DFT results

Crystal & System & Theory & Remark & Result \\
\hline
amorphous SiO$_{2}$ slab with an areal density of 4.1 OH per nm² & etch step (*O)2SiF2 + HF(g) + H2O(g) → (*O)SiF3 + *OH + H2O(g) (HF breaking the Si-O back bond, with H2O as the proton's relay; once the site has reacted with 1 HF), starting geometry around one Si atom: Si-F bonds of 1.57 and 1.58 Å, Si-O bonds of 1.59 and 1.61 Å, in a cell of 1.45 nm² & r2SCAN+rVV10 & one patch of a glass that a learned potential made; one site of one small amorphous model; the surface is metastable, as it has a lower form & zero-point energy contribution to the activation energy from the adsorbed state 0.01 eV; zero-point correction to the apparent activation barrier, measured from the separated reactants 0.16 eV; zero-point correction to the joint adsorption energy of both molecules before they react 0.16 eV; zero-point vibrational energy correction to the overall reaction energy, separated reactants to separated products 0.09 eV \\
adatom-reconstructed clean Ge(111)-2×2 & reaction Si2H6(g) → Si2H5* + H* (dissociative adsorption; Si2H5 goes to the Ge rest atom and H to the Ge adatom) at an adatom and the nearest rest atom (bare Ge and bare Ge), 1.66 nm² surface cell & r2SCAN+rVV10 & - & ZPE contribution to the surface reaction barrier E$_{a}$, referenced to the adsorbed reactant -0.05 eV; ΔZPE of the transition state relative to the separated reactants -0.04 eV; zero-point correction to E$_{ads}$ before reaction 0.01 eV; zero-point correction to ΔE$_{rxn}$, from the separated reactants to the product 0.01 eV \\
Si$_{0.5}$Ge$_{0.5}$(100) with each Si–Ge dimer capped by OH at Si and H at Ge, alternating sides along the row & etch step (*Ge)(*GeH)(*Si)Si(OH) + HF(g) + HF(g) → (*Ge)(*Si)SiF(OH) + *GeH2 + HF(g) (HF breaking the Si-Ge dimer bond, with a second HF as the proton's relay), reacting Si initially bonded to O (1.66 Å), Si (2.36 Å), Ge (2.40 Å) and Ge (2.46 Å), breaking the 2.46 Å bond, cell area 1.22 nm² & r2SCAN+rVV10 & one random arrangement of the alloy & zero-point contribution to the activation barrier measured from the adsorbed reactant -0.15 eV; ZPE(TS) − ZPE(separated reactants) 0.02 eV; ZPE contribution to E$_{coads}$ of both molecules before reaction 0.17 eV; zero-point contribution to ΔE$_{rxn}$ from separated reactants to separated products 0.03 eV \\
W(110) with a terrace Cl coverage of 3.5 nm⁻² & etch step *WO2 + *Cl → WO2Cl(g) (the W is an adatom, and takes Cl from the terrace), 1.13 nm² surface cell & r2SCAN+rVV10 & - & zero-point energy correction to the barrier height -0.02 eV \\
otherwise clean Si(001)-2×1 & reaction PH* → P* + H* (decomposition of an adsorbed fragment; the group's H moves to a surface Si atom that is two bonds from its site) bridging the two atoms of one dimer (Si and Si), 2.36 nm² cell & r2SCAN+rVV10 & - & ΔZPE‡ -0.09 eV \\
clean α-Al$_{2}$O$_{3}$(0001) & ligand transfer O* + CCl4 → O-CCl3* + Cl*, which hands Cl to a top Al atom (originally bonded to 3 O), 1.37 nm² surface cell & r2SCAN+rVV10 & the saddle may be that of another motion & zero-point energy contribution to the activation energy from the adsorbed state 0.00 eV; zero-point correction to the apparent activation barrier, measured from the separated reactants 0.02 eV \\
otherwise clean In0.5Ga0.5P(110) & reaction CH3* + H* → CH4(g) (recombinative desorption) at two bonded surface atoms (Ga-CH3 and P-H), 1.36 nm² cell & r2SCAN+rVV10 & one random arrangement of the alloy & ΔZPE‡ -0.09 eV; zero-point vibrational contribution to the energy of reaction to the separated products 0.02 eV \\
beta-Si$_{3}$N$_{4}$ (0001) surface bearing 6.0 NH$_{2}$ and 6.0 NH per nm² & etch step (*N)SiF3 + PF5(g) → *N(PF4) + SiF4(g) (PF5 breaking the last Si-N back bond; once the site has reacted with 2 HF; the site also has a dative bond), 1.50 nm² surface cell & r2SCAN+rVV10 & other bonds change too; the reference surface relaxed to a lower form & zero-point energy contribution to the activation energy from the adsorbed state -0.02 eV; zero-point correction to the apparent activation barrier, measured from the separated reactants 0.00 eV; zero-point vibrational energy correction to the overall reaction energy, separated reactants to separated products -0.02 eV \\
hydroxylated monoclinic HfO2(001), with 7.6 bridging OH per nm² & reaction O-Hf(NEtMe)3* + H2O → O-Hf(NEtMe)2(OH)* + HNEtMe (co-reactant's ligand exchange; following O-H* + Hf(NEtMe)4 → O-Hf(NEtMe)3* + HNEtMe; the grafted Hf is bonded to two O and one OH of the surface), 1.06 nm² cell & r2SCAN+rVV10 & - & ZPE contribution to the surface reaction barrier E$_{a}$, referenced to the adsorbed reactant -0.10 eV; ΔZPE of the transition state relative to the separated reactants 0.02 eV; zero-point correction to E$_{ads}$ before reaction 0.12 eV; zero-point vibrational energy (ZPVE) correction to the reaction energy between separated reactants and separated products 0.07 eV \\
amorphous InGaZnO4 with 6.9 OH per nm² & reaction O-GaCl2* + H2O → O-GaCl(OH)* + HCl (co-reactant's ligand exchange; following O-H* + GaCl3 → O-GaCl2* + HCl; the grafted Ga is bonded to one O and one OH of the surface), 1.16 nm² cell & r2SCAN+rVV10 & one patch of a glass that a learned potential made & zero-point vibrational energy (ZPVE) correction to the barrier from the adsorbed state -0.15 eV; zero-point energy of the transition state relative to that of the isolated reactants -0.04 eV; zero-point correction to the adsorption energy of the unreacted molecule 0.12 eV; change in zero-point energy from isolated reactants to isolated products -0.07 eV \\
InP(100)-(2×2), ending in P dimers with one H each & etch step *In + *PH + HF(g) + NH3(g) → *In-F + *PH-H + NH3(g) (HF splitting its H-F bond over In and PH, with NH3 as the proton's relay), 1.39 nm² surface cell & r2SCAN+rVV10 & - & zero-point energy contribution to the activation energy from the adsorbed state -0.09 eV; zero-point correction to the apparent activation barrier, measured from the separated reactants 0.05 eV; zero-point correction to the joint adsorption energy of both molecules before they react 0.14 eV; zero-point vibrational energy correction to the overall reaction energy, separated reactants to separated products 0.01 eV \\
Mo(110) with a terrace O coverage of 0.9 nm⁻² & etch step *MoO + *O → MoO2(g) (the Mo is an adatom, and takes O from the terrace), 1.12 nm² surface cell & r2SCAN+rVV10 & other bonds change too & zero-point energy correction to the barrier height -0.02 eV \\
bare (100) facet of TiN & etch step *NH + HF(g) → F (on 1 Ti) + *NH-H (HF splitting its H-F bond; once the site has reacted with 1 HF), 1.16 nm² surface cell & r2SCAN+rVV10 & - & zero-point energy contribution to the activation energy from the adsorbed state -0.03 eV; zero-point correction to the apparent activation barrier, measured from the separated reactants 0.00 eV; ΔZPE of adsorption before reaction 0.03 eV; change in zero-point energy from the separated reactants to the product 0.12 eV \\
bare GaAs(001)-β2(2×4) & reaction Ga(C2H5)3(g) → Ga(C2H5)2* + C2H5* (dissociative adsorption) at the two atoms of one dimer (bare As and bare As), for a top dimer in a 2.55 nm² periodic cell & r2SCAN+rVV10 & - & ZPE contribution to the surface reaction barrier E$_{a}$, referenced to the adsorbed reactant -0.01 eV; ΔZPE of the transition state relative to the separated reactants -0.01 eV; zero-point correction to E$_{ads}$ before reaction 0.01 eV; zero-point correction to ΔE$_{rxn}$, from the separated reactants to the product 0.05 eV \\